Formula & Symmetry & System & Functional & Remark & Result \\
\hline
wurtzite AlN & P63mc & Cd on Al's site, charge 0, spin 1/2, about C3v symmetry, nucleus: N with 3 Al at 1.90 Å and 1 Cd at 2.26 Å, with the most spin & r2SCAN on HSE06 geometries & in a test radical the isotropic part was over 25% off the all-electron value & ¹⁴N isotropic hyperfine coupling constant 30.6 MHz; nitrogen-14 anisotropic hyperfine parameter (A∥ − a)/2 25.2 MHz \\
h-BN & P6_3/mmc & Al on the B site next to B on the N site, at the measured lattice, charge +1, spin 1/2, about Cs symmetry, nucleus: N with 3 B at 1.45 Å, 3.15 Å from the atom with the most spin, mean of 2 alike & HSE & - & ¹⁴N isotropic hyperfine coupling constant 2.79 MHz; nitrogen-14 anisotropic hyperfine parameter (A∥ − a)/2 1.17 MHz; ¹⁴N nuclear quadrupole coupling constant 0.05 MHz; local spin population from Voronoi analysis 0.021 electrons; s contribution to the site's PAW-sphere spin magnetisation 0.001 electrons; p-projected spin magnetization within the atom's PAW sphere 0.013 electrons \\
wurtzite GaN & P63mc & Al on Ga's site next to F on N's site, charge +1, spin 1/2, about Cs symmetry, nucleus: N with 4 Ga at 1.94 to 1.95 Å, 1.94 Å from the atom with the most spin, mean of 2 alike & DD-PBE0 on HSE06 geometries & this charge is never the stable one & ¹⁴N isotropic hyperfine coupling constant 18.4 MHz; nitrogen-14 anisotropic hyperfine parameter (A∥ − a)/2 2.28 MHz; local spin population from Voronoi analysis 0.049 electrons \\